compound & symmetry & case & theory & remark & ΔE_f [eV] \\
\hline
tetragonal Ba2CdSe2F2 & P-4m2, #115 & neutral barium vacancy defect, pure-element reservoirs, 28-atom supercell & PET-OMat-S (machine-learned potential) & - & 6.73 \\
triclinic CdSnO2 & P1, #1 & neutral oxygen vacancy defect (next to 3 Cd and 1 Sn), pure-element reservoirs, 24-atom supercell & HSE06+D3(BJ) & doubtful: it includes the strain energy of another functional's geometry & 3.64 \\
monoclinic NbW3S3Se5 & Pm, #6 & neutral selenium vacancy defect (site 4 of 5), pure-element reservoirs, 24-atom supercell & HSE06 hybrid DFT & doubtful: it includes the strain energy of another functional's geometry & 2.78 \\
tetragonal MgScHfFe & P4mm, #99 & neutral hafnium-on-iron antisite, pure-element reservoirs, 32-atom supercell & DFT (PBEsol) & - & 2.11 \\
orthorhombic Mg2ZnO3 & Cmmm, #65 & neutral oxygen vacancy defect (site 2 of 4), pure-element reservoirs, 48-atom supercell & r2SCAN meta-GGA & - & 6.10 \\
monoclinic GeSi8C & Cm, #8 & neutral germanium-on-silicon antisite (site 3 of 8), pure-element reservoirs, 60-atom supercell & r2SCAN+SOC & doubtful: it includes the strain energy of another functional's geometry & 0.07 \\
trigonal SnGe5 & P-3m1, #164 & neutral germanium vacancy defect (site 3 of 5), Sn-rich limit, 36-atom supercell & HSE06 hybrid DFT & doubtful: it includes the strain energy of another functional's geometry & 2.49 \\
cubic CuSbF6 & Fm-3m, #225 & neutral native copper interstitial, pure-element reservoirs, 32-atom supercell & SevenNet-l3i5 (machine-learned potential) & - & 1.64 \\
trigonal HfZrTi4N6 & P3m1, #156 & neutral zirconium vacancy defect, pure-element reservoirs, 48-atom supercell & PET-OMAD-S (machine-learned potential) & - & 3.17 \\
cubic CaLu2O4 & Fd-3m, #227 & neutral oxygen vacancy defect, pure-element reservoirs, 28-atom supercell & DFT (PBEsol) & - & 6.56 \\
rhombohedral Cd2Zn3S2Te3 & R3m, #160 & neutral sulfur vacancy defect (next to 1 Cd and 3 Zn), pure-element reservoirs, 30-atom supercell & r2SCAN meta-GGA & - & 2.72 \\
tetragonal Zr2FePt9 & P4/mmm, #123 & neutral iron-on-platinum antisite (site 4 of 4), pure-element reservoirs, 24-atom supercell & r2SCAN meta-GGA & not the ground state & 0.50 \\